Simulation summary

compound & symmetry & case & method & remark & total spin moment per cell [μ_B] & maximum spin magnetic moment on a single atom [μ_B] \\
\hline
BiFe$_2$AlO$_6$ & R3 & neutral interstitial Li, 40-atom cell & PBE & - & 1 & 3.466 \\
MnZnAl$_4$Te$_8$ & P1 & neutral Al monovacancy (site 2 of 2), 28-atom cell & r2SCAN & - & 7 & 4.102 \\
ferroelectric LiNbO$_3$ & R3c & neutral Li monovacancy, 40-atom cell & r2SCAN & - & 1 & 0.117 \\
triclinic KIO$_3$ & P1 & Si on the I site (site 4 of 4), 25% Si & PBE & - & 0.959 & 0.145 \\
Ga$_2$AlP$_2$As & P3m1 & Sn on the P site (next to 1 Al and 3 Ga), 25% Sn & B3LYP & doubtful & 0.000 & 0.000 \\
ordered Hf$_{0.5}$Zr$_{0.5}$SiO$_4$ & I$\bar{4}$m2 & neutral Si monovacancy (site 2 of 2), 36-atom cell & PBEsol & - & 4 & 0.782 \\
TaNbO$_5$ & P2/m & P on the O site (next to 2 Nb), 1 in 20 & PBE & - & 0.999 & 0.332 \\
Sb2S2BrI & - & Se substituting for I in a sheet, 25% Se & PBE & - & 0.999 & 0.288 \\